Calculations on a free-standing (110) film of 5 cation layers cut from polar orthorhombic (Pmn21) HfO2 (indexed on a 3.4 × 5.1 × 3.8 Å cell, at -3% biaxial strain, bare) with PBEsol on r2SCAN+rVV10 geometries (remark: not checked against measurements) yield a surface energy (mean of both faces, relative to the equally strained crystal) of 1.14 J/m2, an energy relative to the bulk monoclinic (P21/c) phase without strain of 487.5 meV per cation, an energy of the equally strained crystal that it was cut from relative to the bulk monoclinic (P21/c) phase without strain of 175.6 meV per cation and a magnitude of the difference between its faces' vacuum levels of 0.00 eV.
Calculations on a slab model of the orthorhombic Pca21 ZrO2 (110) surface (free-standing, 8 cation layers) (polar axis along c, in-plane lattice parameters relaxed, areas refer to the as-cut cell, clean surfaces) with PBEsol on r2SCAN+rVV10 geometries (remark: not checked against measurements) yield a surface energy (mean of both faces) of 1.51 J/m2, an energy relative to the bulk monoclinic (P21/c) phase of 491.5 meV per cation, an energy of the crystal that it was cut from relative to the bulk monoclinic (P21/c) phase of 52.3 meV per cation and a magnitude of the difference between its faces' vacuum levels of 0.00 eV.
With one-shot HSE06 on r2SCAN+rVV10 orbitals and geometries, we obtain for a free-standing (011) film of 7 cation layers cut from monoclinic (P21/c) Hf0.5Zr0.5O2 (Hf and Zr in alternate planes, bare) (remark: not checked against measurements) a surface energy (mean of both faces) of 1.68 J/m2 and an energy relative to the bulk monoclinic (P21/c) phase of 563.3 meV per cation.
With r2SCAN+rVV10//rev-vdW-DF2, we obtain for the (111) surface of Rh2Si (space group Pnma) (outer planes as cut: Si/Si/Rh/Rh at depths of 0.0/0.2/0.3/0.5 Å, axes: 5.5 × 3.9 × 7.4 Å) (remark: not checked against measurements) a surface energy (at mid-range chemical potentials) of 2.50 J/m2.
Calculations on a substrate-free TiO2 film (tetragonal rutile, P42/mnm) with (001) orientation and 10 layers of cations (2×2 in-plane cell, uptake of 4 HCl per face per 84 Å²) with one-shot HSE06 on r2SCAN+rVV10 orbitals and geometries (remark: not checked against measurements) yield a surface energy (mean of both faces, relative to the crystal and free HCl at 0 K) of 0.14 J/m2 and an energy change from the bare film (per HCl taken up, negative if favorable) of -1.535 eV.
Calculations on a freestanding corundum-type Al2O3 (α phase, R-3c) nanosheet with (01-12) faces and a thickness of 8 cation layers (indices for (a, b, c) = (4.8, 4.8, 13.0) Å, 1 H2O(ads) per 24 Å² on each side) with LDA on r2SCAN+rVV10 geometries (remark: the same calculation in r2SCAN+rVV10 missed its lab check) yield a surface energy (mean of both faces, relative to the crystal and free H2O at 0 K) of 0.74 J/m2 and an energy change from the bare film (per H2O taken up, negative if favorable) of -1.961 eV.
Calculations on the (100) surface of Al (space group Fm-3m) (unreconstructed) with LDA on rescaled PBEsol geometries (remark: not checked against measurements) yield a surface energy of 1.10 J/m2. Experiment gives Al (fcc, Fm-3m) a mean surface energy of 1.085 J/m² (polycrystal).